DFT results

DFT-r2SCAN run on samarium iodate (P21/c), (1 0 0) surface (remark: 4f levels left out) finished: VBM depth below vacuum = 7.48 eV
DFT-r2SCAN run on KSbP2S6 (P21), (1 0 -1) surface finished: VBM depth below vacuum = 6.27 eV
DFT-r2SCAN run on Ba2CoSi2O7 (P-421m), (1 0 1) surface finished: VBM depth below vacuum = 3.52 eV
r2SCAN+U run on LiMnVO4 (Cmcm), (010) surface finished: VBM depth below vacuum = 6.92 eV
DFT-r2SCAN run on Lu12Sb3PO28 (C2/m), (30-1) surface finished: VBM depth below vacuum = 5.87 eV
DFT-r2SCAN run on magnesium boron nitride (P4/mmm), (1 1 0) surface finished: VBM depth below vacuum = 3.78 eV
r2SCAN+rVV10 run on AgCd2AlS4 (I-42m), (1 0 1) surface finished: VBM depth below vacuum = 6.06 eV
r2SCAN+rVV10 run on thallium cadmium chloride (Pnma), (0 0 1) surface finished: VBM depth below vacuum = 6.63 eV
DFT-r2SCAN run on monoclinic LiYO2, (1 0 -1) surface finished: VBM depth below vacuum = 5.25 eV
DFT-r2SCAN run on Al3SiCN3 (P3m1), (11-20) surface finished: VBM depth below vacuum = 5.19 eV
r2SCAN+rVV10 run on Ca3Bi2Te6 (R-3m), (0001) surface finished: VBM depth below vacuum = 5.83 eV
DFT-r2SCAN run on calcite-type indium orthoborate, (10-14) surface finished: VBM depth below vacuum = 7.12 eV
r2SCAN+rVV10 run on AuGa5Te8 (P-42m), (001) surface finished: VBM depth below vacuum = 4.89 eV
DFT-r2SCAN run on LuInO3 (Ibca), (1 1 1) surface finished: VBM depth below vacuum = 6.06 eV
DFT-r2SCAN run on silicon monotelluride (Cmc21), (0 1 0) surface finished: VBM depth below vacuum = 4.68 eV
DFT-r2SCAN run on ZnGa2GeN4 (I-42m), (1 0 2) surface finished: VBM depth below vacuum = 5.56 eV